[optB88-vdW] MgZr3Ir2NiAl2 (space group Amm2, #38) (remark: doubtful: it includes the strain energy of another functional's geometry): E_form = -0.77 eV/atom
[LDA] ordered Ta2W0.5Mo0.5 (110) (space group P4/mmm, #123), 4.5 Å film: work function φ = 4.82 eV
[LDA] In4Bi (001) (space group C2/m, #12), 5.5 Å film (remark: doubtful: it includes the strain energy of another functional's geometry): surface energy per unit area = 0.48 J m⁻²
[PBEsol] LiRuO3 (001) (space group P2_1/m, #11), 14.2 Å film: surface energy per unit area = 0.88 J m⁻²
[r²SCAN] ordered VZn0.5Hg1.5Ga (space group Fmmm, #69): bulk modulus K = 118 GPa
[LDA] ordered K0.5Na0.5SnCl3 (space group R3, #146), Va_Sn^{×} defect (3-fold site), 30-atom cell, from the pure elements (remark: doubtful: it includes the strain energy of another functional's geometry): E_form = 1.70 eV
[r2SCAN+SOC] TaCuGe2 (space group P4/nmm, #129), Va_Ta^{×} defect, 32-atom cell: electronic density of states near the Fermi level (within about 0.4 eV) = 0.252 states/eV per atom
[HISS] KTlCdSnTe4 (010) (space group I222, #23), 16.8 Å film: computed energy band gap = 2.20 eV
[optPBE-vdW] Y3Ir (space group Pnma), (010) surface, 9.2 Å film: electronic density of states near the Fermi level (within about 0.2 eV) = 1.365 states/eV per atom
[HSE06] Ag7Al (100) (space group I4/mmm, #139), 4.0 Å film: computed energy band gap = 0.00 eV
[r²SCAN] V8Ru (space group I4/mmm), (110) surface, 6.3 Å film: work function φ = 4.89 eV
[HSE12] CaPd2InGa, (100) film, about 9 Å thick (on the ordered crystal's own axes), with Al for the outermost Ga: electronic density of states near the Fermi level (within about 0.2 eV) = 0.383 states/eV per atom